DFT results

## Bi1 Na1 Te2 (R-3m)
GAM results
lowest optical-branch frequency at the BZ center (negative for an imaginary mode): 29.33 cm^-1

## RbNbSe3 (Cmc21), on the lattice of RbNbS3
HSE06 results
calculated band gap: 0.00 eV

## Mg1 Se3 Zn2 (I-4m2)
PET-OMat-S (machine-learned potential) results
bulk modulus K: 52 GPa

## Co3 Ni1 (Pm-3m), at 6 gigapascals
revTPSS results
remark: doubtful
average electron speed at the Fermi level: 3.140 10⁵ m/s